Simulation summary

Calculations on a silicon vacancy close to the Si(001)/Al2O3 interface (8.6 Å into the Si from interface 2, the lower (001) face of Si against Al2O3, at a site bonded to 4 Si, Fermi level at the VBM of Si, against Si) with HISS (remark: one site in one model; not converged with the cell's size; not checked against measurements) yield a defect formation energy in charge state -3 of 8.59 eV.